First-principles data

## CsTaF3 (Pm-3m)
r2SCAN+D3(BJ) results
volume: 16.3 Å³/atom

## CaH4O2Br2 (C2/m)
DFT-r2SCAN results
formation energy per atom: -1.53 eV per atom

## AcBr2I (Cmcm), uniaxial strain ε = +3% along [010]
DFT-r2SCAN results
lattice parameter along the a axis: 4.691 Å
lattice parameter b: 12.69 Å
lattice parameter c: 9.540 Å
volumetric mass density: 6.008 g cm⁻³
mean nearest-neighbour distance: 3.234 Å
distance from bromine to the closest atom in its first coordination shell: 3.184 Å

## ZrTaHf2 (Fm-3m)
MACE-MPA-0 (machine-learned potential) results
volume: 21.4 Å³/atom

## MgZnGe2O6 (C2/c)
DFT-PBEsol results
volume: 11.1 Å³/atom

## CdZn2SSe2 (Cm), +3% uniaxial strain along [100]
DFT-PBEsol results
volume: 23.3 Å³/atom

## Hg3Zn3Se4Te2 (Cm), external pressure of 1 GPa
DFT-r2SCAN results
remark: without LO-TO splitting
highest-frequency Γ mode without LO–TO splitting: 211 cm^-1

## CdY3C (Pm-3m)
MACE-MPA-0 (machine-learned potential) results
polycrystalline longitudinal elastic wave velocity v_l: 4.870 km s⁻¹
transverse acoustic velocity v_T in polycrystalline form: 2.799 km s⁻¹
elastic-constant Debye temperature T_D: 321.5 K